bare W(110), reaction Hf(NO3)4 → HfN4O12* (with its ring open) at a full inhibitor layer of aniline (bound by aniline → C6H6N* + ½ H2; 2.0 per nm²), 1.48 nm² cell, gas at 10 Pa / transition-state theory on r2SCAN+rVV10 (remark: not checked against measurements; from a constrained structure, not a true saddle; other bonds change too; with estimated vibrations) / log10 of the rate constant of the reverse reaction in s⁻¹ at 250 °C: -48.9
R3m-structured InGaZnO4 with 7.7×10²⁰ Sn atoms per cubic centimeter in place of 6.25% of its In atoms, layered Ga/Zn ordering, periodically repeated neutral impurities, r2SCAN lattice of the pure host crystal, spin-orbit coupling not included / LAK on r2SCAN geometries (remark: the same calculation in HSE06 missed its lab check) / computed bandgap shift upon doping, measured between the host-like band edges: -0.076 eV
cleavage of the Ge–O bond by aqueous OH⁻ in the GeCl2(OH)-OGeH3 cluster model of GeO2, associative pathway, 3 additional explicit waters, etchant concentration 1 mol/L / ωB97M-V/C-PCM//B3LYP-D4 (remark: this method missed its lab check) / activation free energy at 25 °C (largest rise from the reactants or any earlier minimum): 53.0 kJ/mol / lg(k/s⁻¹) per bond from Eyring theory at 25 °C and c(etchant) = 1 mol/L: 3.5
wurtzite GaN in P63mc, Au on Ga's site, charge +1, 3 unpaired electrons, no free-carrier scattering, 1e20 defects/cm³, averaged over directions / HSE06 (partly with r2SCAN force constants) + T-matrix and Boltzmann transport (remark: the same calculation in r2SCAN missed its lab check on dopants that give free carriers; leaves out scattering by the defect's spin or reorientation; from a small supercell, whose images affect the defect strongly) / κL (300 K, defect mass perturbation only): 111 W m⁻¹ K⁻¹
amorphous multicomponent oxide with In, Ga and Zn cations in a mole ratio of 2:1:2, O atom (of a hydroxyl; neighbours Zn at 2.09 Å (which has 4 O), In at 2.19 Å (6 O), In at 2.20 Å (6 O); H at 0.998 Å; 1.0 Å from the defect) at interstitial H (charge +1; as a hydroxyl; nearest metals In at 2.6 Å, Zn at 2.7 Å, In at 2.7 Å, In at 2.7 Å and In at 2.8 Å) / r²SCAN (remark: such values missed their lab check; a learned potential made the glass; the sign means little, as η is near 1) / C_Q (e²qQ/h) of ¹⁷O: -4.50 MHz / η (EFG): 0.86
polar orthorhombic (Pca21) ZrO2 with uncompensated vacancies on 1.56% of the O sites, (111) film at +2% biaxial strain, Zr32O63 cell, single domain, axis 1 the long one and 3 along the polarization as counted from fluorite / GGA-PBEsol (remark: not checked against measurements) / elastic constant C44: 75 GPa / elastic constant C55: 66 GPa / elastic constant C66: 103 GPa
reaction MoH2Cp2(g) + 3 SiH2I2(g) → MoSi2(s) + SiI2(g) + 5 C2H2(g) + 4 H2(g) + 4 I(g) / CCSD(T) with measured sublimation enthalpies and rev-vdW-DF2's formation energy of the solid / ΔHr at 298 K: 15.54 eV
SiO2 on the polar faces of Al0.25Ga0.75N, N atom (bonded to 1 Si at 1.82 Å and 3 Ga at 1.94 to 1.95 Å; 0.7 Å into the Al0.25Ga0.75N from the interface at the N face (000-1) of Al0.25Ga0.75N) in a stack / HSE06 ΔSCF (remark: atoms' shifts narrowly missed their lab check; one small model of the interface) / ΔEB(N 1s) referenced to the average line position inside the Al0.25Ga0.75N: 0.37 eV
gas-phase dissociation Zn(allyl)⁻ → Zn + allyl⁻ / ωB97M-V//ωB97X-D3(BJ) (remark: not checked against measurements) / dissociation energy D_0: 0.73 eV
gaseous TaCl2(OH)⁻, doublet, anion of: dichloro(hydroxo)tantalum / r2SCAN-D4//ωB97X-D3(BJ) / electronic energy of the quartet relative to the doublet: 0.13 eV
O vacancy near the o-Hf0.5Zr0.5O2(100)/a-SiO2 interface, 0.3 Å into the orthorhombic Hf0.5Zr0.5O2 from interface 1, total charge +2, reaction: H in the O vacancy + H on a nearby anion → the vacancy + H2 / r²SCAN (remark: one path at one site in one model; an end point may not be fully relaxed; the path dips below its end; not checked against measurements) / ΔE = E_final − E_initial: -0.41 eV
α-quartz silicon(IV) oxide, H(i)-V(O) associate, q = +1 / r²SCAN (remark: such values missed their lab check; the frozen core may make Si's shifts 10 to 20% too large) / initial-state shift in Si 2p core-electron binding energy (ΔCEBE) from its perfect-crystal value, for a single atom 1.9 Å from the defect center: 1.85 eV / initial-state shift in Si 2p core-electron binding energy (ΔCEBE) from its perfect-crystal value, for a single atom 2.6 Å from the defect center: 0.05 eV / initial-state shift in Si 2p core-electron binding energy (ΔCEBE) from its perfect-crystal value, for a single atom 3.1 Å from the defect center: 0.93 eV / initial-state Si 2p core-level binding-energy shift relative to the perfect crystal (single atom 3.4 Å from the defect center, lower value of the 2 inequivalent sites at that distance): 0.82 eV / initial-state chemical shift of the silicon 2p binding energy, referenced to the perfect lattice, for the atom with the higher value of 2 distinct kinds lying 3.4 Å from the centre of the defect: 0.98 eV / initial-state chemical shift of the Si 2p binding energy with respect to the defect-free host, averaged over 2 atoms located 4.8 Å from the center of the defect: 1.71 eV